Computed values

DFT-PBEsol predicts that a cobalt-for-boron substitution (CoB) in cubic boron nitride (charge state -1, 3 unpaired electrons) (remark: one k-point may split these falsely by several percent) has an on-site force constant of Co along the softest direction of 29.1 eV/Å², an on-site force constant of Co along the intermediate principal axis of 29.1 eV/Å² and an on-site spring constant k_max of cobalt in the direction of greatest stiffness of 29.8 eV/Å².